Simulation summary

Compound & Space group & Case & Method & Remark & Surface energy [J/m²] \\
\hline
MgLiAs & P4/nmm, tetragonal & (100)-oriented surface, 11.8 Å slab & rev-vdW-DF2 & doubtful: it includes the strain energy of another functional's geometry & 1.0 \\
ordered Zr$_{0.5}$Ti$_{0.5}$Si & Pmn2$_1$, orthorhombic & (100)-oriented surface, 9.2 Å slab & DFT (PBE) & doubtful: it includes the strain energy of another functional's geometry & 1.8 \\
NbLiS$_3$ & R3c, rhombohedral & (11$\bar{2}$0)-oriented surface, 12.6 Å slab & DFT (PBE) & - & 0.3 \\
ThCu2Si2 & P4/nmm & (100) surface, 4.1 Å film & MACE-MPA-0 (machine-learned potential) & - & 1.3 \\
RuMo & P$\bar{6}$m2, hexagonal & (11$\bar{2}$0)-oriented surface, 5.5 Å slab & DFT (r2SCAN) & - & 2.8 \\
Sn$_4$As$_3$ & R$\bar{3}$m, rhombohedral & (10$\bar{1}$1)-oriented surface, 7.2 Å slab & DFT (PBE) & - & 0.4 \\
TiVO$_4$ & Cmmm, orthorhombic & (100)-oriented surface, 6.5 Å slab & MACE-MPA-0 (machine-learned potential) & - & 0.2 \\
HgZn3S4 & P3m1 & (11-20) surface, 5.8 Å film & PBE+D3(BJ) & doubtful: it includes the strain energy of another functional's geometry & 0.5 \\
IrTiO$_4$ & P2$_1$/c, monoclinic & (010)-oriented surface, 6.9 Å slab & PW91 & doubtful: it includes the strain energy of another functional's geometry & 1.5 \\
ordered Sc$_{0.5}$In$_{0.5}$N & P4/mmm, tetragonal & (110)-oriented surface, 4.6 Å slab & revPBE & doubtful: it includes the strain energy of another functional's geometry & 0.7 \\
TiNbS4 & Cmmm & (100) surface, 12.5 Å film & SevenNet-l3i5 (machine-learned potential) & - & 0.2 \\
MgF$_2$ (magnesium difluoride) & Pa$\bar{3}$, cubic & (001)-oriented surface, 7.5 Å slab & PET-OMAD-S (machine-learned potential) & - & 0.9 \\